DFT results

Task: estimate the r²SCAN result for HfSiC₂ (No. 160) (under uniaxial strain of +2.25% in the [0001] direction, other dimensions fixed).
Answer: mean nearest-neighbor separation 2.003 angstrom, shortest bond length from Si to its first coordination sphere 1.907 angstrom and longest center-to-vertex distance in the Si coordination polyhedron 2.004 angstrom

Task: estimate the HSE06+D3 result for CIN (No. 59).
Answer: unit-cell parameter a 4.516 angstrom, b-axis length 6.548 angstrom, unit-cell parameter c 5.876 angstrom, volumetric mass density 2.922 g/cm3 and mean nearest-neighbor separation 1.438 angstrom

Task: estimate the HSE result for the sodium rhodium arsenide NaRhAs (No. 198) (remark: doubtful: it includes the strain energy of another functional's geometry).
Answer: heat of formation -0.4 eV atom⁻¹

Q: What does MACE-MPA-0 (machine-learned potential) give for the platinum vanadium nickel germanide Pt₂VNiGe₂ (No. 115) (remark: without LO-TO splitting)?
A: The top zone-centre optical mode is 240 cm^-1.

Task: estimate the GGA-PBEsol result for the tantalum tungsten nitride TaWN₂ (No. 187) (-2.4% (0001) biaxial strain).
Answer: mean density of states in a window of roughly ±0.2 eV centred on E_F 0.371 states/eV per atom, avg. Fermi velocity v_F 6.174 10⁵ m/s, elastic strain energy 30.40 meV atom⁻¹ and half-trace of the in-plane stress tensor (compression negative) -20.41 GPa

Q: What does r²SCAN give for Sb2O5 (C2/c) (remark: doubtful)?
A: The computed lowest direct band-gap energy E_dir is 1.274 eV.

Task: estimate the SevenNet-0 (machine-learned potential) result for Li₂Tl₂SiS₆ (No. 9) (remark: without LO-TO splitting).
Answer: top zone-centre optical mode 482 cm^-1

Task: estimate the HSE result for WSnSe4 (Cm).
Answer: computed bandgap 0.0 eV